Calculated properties

## tetragonal Ac2TlGe2(110) slab (#127)
RPBE results
RPBE molecular adsorption energy of N2: -0.37 eV

## orthorhombic Th2Al3Si4(101) slab (#64)
RPBE results
RPBE molecular adsorption energy of N2: -0.43 eV

## hexagonal Ti2InN(10-10) slab (#194)
RPBE results
RPBE molecular adsorption energy of N2: -0.35 eV